DFT results

O monovacancy near the interface of ZnO(11-20) capped with amorphous Al₂O₃, 5.6 Å into the ZnO from interface 2, site bonded to 4 Zn / HISS (remark: one site in one model; a metastable level in HSE06; the same calculation in HSE06 missed its lab check) / defect transition level (+2/+1) above E_V of ZnO 2.50 eV / defect transition level (+1/0) above E_V of ZnO 1.99 eV